Sn hopping along the coincidence-site interface of Rh(111) with Si-terminated cubic 3C-SiC(111), coincidence-site match of 4:3 surface cells, θ = 30°, SiC strain 0.7%, 0.7%; RPBE (remark: the same calculation in r2SCAN missed its lab check; an idealized interface); migration barrier of the pair of substitutional Sn and a vacancy on Rh sites (along [-101]) 1.61 eV; migration barrier of the pair of substitutional Sn and a vacancy on Rh sites (along [1-21]) 1.61 eV